Computed values

InGaZnO4 (amorphous, low density, 4.75 g/cm³), O atom (bonded to 1 In, 1 Ga and 1 Zn; 2.84 Å from the defect) at an O vacancy (charge +2; the missing O was bonded to 2 Ga and 2 Zn; nearest metals Ga at 1.7 Å, Zn at 2.1 Å, Ga at 2.5 Å, Zn at 2.7 Å and Ga at 3.1 Å) by DFT (r2SCAN) (remark: not checked against measurements; a learned potential made the glass; includes a lasting rearrangement of the glass; without the cell's charged background, about 0.2 eV higher per unit of positive charge; with the core hole its sign may differ) → O 1s BE shift (initial state only) vs. mean O BE of the defect-free film 0.21 eV, ΔEB(O 1s, initial state) with respect to the same site in the defect-free cell 0.19 eV
amorphous In-Ga oxide (In:Ga = 1:5), O atom (bonded to 3 Ga; to 1 In and 3 Ga without the defect; 2.89 Å from the defect) at an O vacancy (charge 0; the missing O was bonded to 3 Ga; nearest metals Ga at 1.5 Å, Ga at 1.6 Å, Ga at 2.1 Å, Ga at 3.3 Å and Ga at 3.4 Å) by DFT (r2SCAN) (remark: not checked against measurements; a learned potential made the glass; with the core hole its sign may differ) → O 1s BE shift (initial state only) vs. mean O BE of the defect-free film 0.14 eV, ΔEB(O 1s, initial state) with respect to the same site in the defect-free cell -0.27 eV
non-crystalline In–Ga–Zn oxide with [In]:[Ga]:[Zn] = 1:4:1, O atom (bonded to 2 Ga and 1 Zn; 2.89 Å from the defect) at an O vacancy (charge 0; the missing O was bonded to 3 Ga; nearest metals Ga at 1.5 Å, Ga at 1.7 Å, Ga at 2.5 Å, Ga at 3.3 Å and Ga at 3.5 Å) by DFT (r2SCAN) (remark: not checked against measurements; a learned potential made the glass; with the core hole its sign may differ) → O 1s BE shift (initial state only) vs. mean O BE of the defect-free film -0.17 eV, ΔEB(O 1s, initial state) with respect to the same site in the defect-free cell 0.14 eV
non-crystalline In–Ga–Zn oxide with [In]:[Ga]:[Zn] = 2:3:1, O atom (bonded to 1 In and 2 Ga; 3.95 Å from the defect) at an O vacancy holding one H (charge -1; as H on metal; the missing O was bonded to 2 In and 2 Ga; nearest metals In at 1.6 Å, In at 2.1 Å, Ga at 2.2 Å, Ga at 2.3 Å and Zn at 3.4 Å) by DFT (r2SCAN) (remark: not checked against measurements; a learned potential made the glass; metals trap two of the electrons, and in HSE06 such forms are almost never as stable as charge +1; without the cell's charged background, about 0.2 eV higher per unit of positive charge; with the core hole its sign may differ) → O 1s BE shift (initial state only) vs. mean O BE of the defect-free film 0.07 eV, ΔEB(O 1s, initial state) with respect to the same site in the defect-free cell -0.05 eV
In-Ga-O in the amorphous phase (In:Ga at. ratio 1:2), O atom (bonded to 2 In and 1 Ga; 3.69 Å from the defect) at an O vacancy holding one H (charge -1; as H on metal; the missing O was bonded to 1 In and 3 Ga; nearest metals Ga at 1.4 Å, Ga at 2.0 Å, Ga at 2.3 Å, In at 3.1 Å and Ga at 3.3 Å) by DFT (r2SCAN) (remark: not checked against measurements; a learned potential made the glass; metals trap two of the electrons, and in HSE06 such forms are almost never as stable as charge +1; without the cell's charged background, about 0.2 eV higher per unit of positive charge; with the core hole its sign may differ) → O 1s BE shift (initial state only) vs. mean O BE of the defect-free film -0.40 eV, ΔEB(O 1s, initial state) with respect to the same site in the defect-free cell -0.11 eV
Ga-Zn-O in the amorphous phase (Ga:Zn at. ratio 1:1), O atom (bonded to 2 Ga and 2 Zn; 3.28 Å from the defect) at an O vacancy holding one H (charge +1; as H on metal; the missing O was bonded to 2 Ga and 1 Zn; nearest metals Ga at 1.8 Å, Ga at 1.9 Å, Zn at 2.6 Å, Zn at 2.9 Å and Ga at 3.3 Å) by DFT (r2SCAN) (remark: not checked against measurements; a learned potential made the glass; without the cell's charged background, about 0.2 eV higher per unit of positive charge; with the core hole its sign may differ) → O 1s BE shift (initial state only) vs. mean O BE of the defect-free film 0.41 eV, ΔEB(O 1s, initial state) with respect to the same site in the defect-free cell -0.07 eV